Computed values

Zr5Fe4Rh intermetallic (P4/mmm), (110)-oriented surface, d_slab = 4.5 Å by PBEsol -> work function 3.8 eV
rubidium indium bismuth hydride (RbInBiH) (R3m), point defect Te_Bi, 1 of 8 replaced by MACE-MPA-0 (machine-learned potential) -> substitution energy -0.8 eV
SrIrCuZn intermetallic (R3m) by optB88-vdW -> density of states within about 0.2 eV of the Fermi level 0.452 states/eV per atom, mean Fermi velocity 4.761 10⁵ m/s
monostrontium ruthenate (C222_1) by vdW-DF -> density of states within about 0.4 eV of the Fermi level 0.610 states/eV per atom
Co5Pd2 (C2/m), (100) surface, 8.4 Å film by PBEsol -> net moment 1.4 μB/atom
Ca4MgS5 (Immm), neutral Ca vacancy (site 2 of 2), 30-atom cell by DD-r2SCANH -> calculated gap between filled and empty levels 0.000 eV
SrLaY2Co intermetallic (P4/mmm), neutral point defect Y_Sr, cell size N_atoms = 30 by PBEsol -> density of states within about 0.4 eV of the Fermi level 1.262 states/eV per atom
cesium lead fluoride (Cs2PbF6) (P-3m1), (11-20)-oriented surface, d_slab = 6.4 Å by HSEsol -> calculated smallest direct gap 5.957 eV
indium aluminum nitride (InAl2N3) (R3), neutral point defect Al_In (site 2 of 2), cell size N_atoms = 24 by HSE06 -> calculated widest gap near the Fermi level 3.305 eV, calculated gap between filled and empty levels 3.305 eV
MgCo intermetallic (Fd-3m), neutral point defect V_Mg, Co-rich environment, 24 atoms per supercell by PET-OMat-S (machine-learned potential) -> defect formation energy 1.7 eV
hafnium nickel carbide (Hf2NiC) (Cmcm) by PET-OMat-S (machine-learned potential) -> energy of formation -0.7 eV/atom
Au3Ag6In2, (001) film, about 10 Å thick (on the ordered crystal's own axes), with Co for the outermost Ag by r²SCAN -> calculated band gap 0.0 eV
Fe4Pt5Ni4 intermetallic (I4/m) by PBEsol -> density of states within about 0.4 eV of the Fermi level 0.994 states/eV per atom, spin polarisation near the Fermi level -40.92 %, shear modulus (Hill average) 84.35 GPa, Young's modulus (Hill average) 225.0 GPa, elastic constant C11 302.5 GPa, elastic constant C12 188.3 GPa
(11-20) ordered Cs0.2Rb0.8I surface (R-3m), d_slab = 7.8 Å by SG4 -> ionization energy 4.9 eV
cobalt gallium germanide (Co6Ga5Ge) (Cmmm), neutral point defect V_Co (next to 6 Co, 6 Ga and 2 Ge), 36-atom supercell, elemental reference states by SevenNet-l3i5 (machine-learned potential) -> defect formation energy 0.3 eV
Ru3RhAl4 intermetallic (P4/mmm), (110)-oriented surface, d_slab = 8.4 Å by PBEsol -> surface energy 2.5 J/m2
ordered YSc1.5In0.5N3 (Pm), neutral point defect In_Sc (site 2 of 3), cell size N_atoms = 24 by MVS -> calculated widest gap near the Fermi level 1.260 eV, calculated gap between filled and empty levels 1.260 eV
Ni3In (P63/mmc), Au substituting for In, 1 in 6 by WC (remark: doubtful: it includes the strain energy of another functional's geometry) -> substitution energy 0.8 eV
barium copper phosphide (BaCu4P2) (C2/m) by PET-OMat-S (machine-learned potential) -> volume 18 Å³/atom
YGa3 (R-3m) by r²SCAN -> density of states within about 0.4 eV of the Fermi level 0.319 states/eV per atom
Ge4C (P-1), point defect In_Ge (site 4 of 4), 1 of 24 replaced by r2SCAN+D3(BJ) -> substitution energy 1.0 eV
Hf2Te3 (R-3), P substituting for Te, 1 in 18 by PBEsol -> density of states within about 0.4 eV of the Fermi level 0.452 states/eV per atom
VNi2Al3 intermetallic (P4/mmm) by MACE-MPA-0 (machine-learned potential) -> bulk modulus 147 GPa
K2PbSeTe (P21/m), neutral Te-on-Se antisite, 40-atom cell, from the pure elements by MACE-MPA-0+D3(BJ) (machine-learned potential) -> defect formation energy 0.6 eV
α-zirconium chloronitride (Pmmn), 2D sheet, 2-layer slab by HSE06+D3(BJ) -> mean electron mass 0.36 m_e
Ta4Pt intermetallic (P-1) by PBEsol -> bulk modulus 230 GPa
strontium copper manganese telluride (SrCuMnTe3) (P2_1/m), (010)-oriented surface, d_slab = 8.3 Å by HISS -> density of states within about 0.2 eV of the Fermi level 0.207 states/eV per atom, spin polarisation near the Fermi level 98.75 %, largest spin moment on one atom 4.510 μB
Sc2Ir6B (Fm-3m) by r²SCAN -> bulk modulus 269 GPa
tantalum tungsten nitride (TaW2N3) (P3m1) by HSE06 -> density of states within about 0.4 eV of the Fermi level 0.494 states/eV per atom
nickel mercury fluoride (NiHgF6) (R-3), point defect Ga_Hg, 1 of 4 replaced by rMGGAC -> net spin moment of the cell 1 μB, largest spin moment on one atom 0.459 μB
magnesium titanium niobium oxide (MgTiNb2O8) (C2), point defect Ta_Nb (8-fold site), 1 of 4 replaced by r²SCAN -> calculated widest gap near the Fermi level 3.171 eV, calculated gap between filled and empty levels 3.171 eV
Ti3GaC (Cmcm) by AM05 -> density of states within about 0.4 eV of the Fermi level 0.693 states/eV per atom